Computed values

| compound | symmetry | case | functional | remark | M_tot per cell [μ_B] | highest spin moment of any atom [μ_B] |
|---|---|---|---|---|---|---|
| GaP | - | neutral V_{P} defect, supercell of 32 atoms | r²SCAN+D3(BJ)-ATM | doubtful | 0.339 | 0.019 |
| LaOH | P4/nmm | As_{O} defect, 1 in every 8 substituted | DFT-PBE | doubtful | 0.500 | 0.139 |
| In2AsSb | R3m | neutral In_{As} defect (site 1 of 2), supercell of 32 atoms | DFT-PBEsol | - | 0.067 | 0.007 |
| Ca2Mg4AsN3 | P1 | La substituting for Ca (5-fold site), 1 in 6 | r²SCAN+D3(BJ)-ATM | - | 1 | 0.063 |